Within rev-vdW-DF2//r²SCAN+rVV10, H2 adsorbed on a full inhibitor layer of CF3COOH (bound by CF3COOH + OH* → C2O2F3* + H2O; 0.7 per nm²) on SiOCH model surface of methylated a-SiO2 (2.8 Si-CH3/nm², 1.4 OH/nm²) (surface cell area 1.45 nm²) (remark: r2SCAN+rVV10 missed its lab check on layers' densities and losses; one patch of a glass that a learned potential made; the slab may have a lower form) is found to have a molecular adsorption energy (negative if bound) of -0.10 eV.